DFT results

Q: What does MS-PBEl give for ordered Sn<sub>0.5</sub>Ge<sub>2.5</sub>C (#160) (remark: doubtful: it includes the strain energy of another functional's geometry)?
A: The E<sub>f</sub> is 0.53 eV atom⁻¹.

Q: What does SevenNet-l3i5+D3(BJ) (machine-learned potential) give for ordered Sn<sub>0.25</sub>Si<sub>0.75</sub>O<sub>2</sub> (#81)?
A: The E<sub>f</sub> is -2.41 eV atom⁻¹.

Task: estimate the vdW-DF-cx result for Mo<sub>3</sub>Nb<sub>3</sub>N<sub>4</sub> (#99) (remark: doubtful: it includes the strain energy of another functional's geometry).
Answer: E<sub>f</sub> -1.07 eV atom⁻¹

Q: What does rVV10 give for PtMoS<sub>2</sub>Te<sub>2</sub> (#156)?
A: The E<sub>f</sub> is -0.35 eV atom⁻¹.